compound & symmetry & theory & result \\
\hline
YScIn4Al2N8 & Fmm2 & DFT (PBE) & average nearest-neighbor distance around Y (CN = 6) 2.332 Å \\
Sc$_{6}$Y$_{3}$GaN$_{10}$ & Amm2 & DFT (PBEsol) & average nearest-neighbor distance around Y (CN = 6) 2.343 Å \\
M'-YTaO$_{4}$ & P2/c & DFT (r2SCAN) & average nearest-neighbor distance around Y (CN = 6) 2.320 Å \\
Y$_{7}$InO$_{12}$ & Pm & DFT (r2SCAN) & average nearest-neighbor distance around Y (CN = 6) 2.321 Å; average nearest-neighbor distance around In (CN = 6) 2.276 Å \\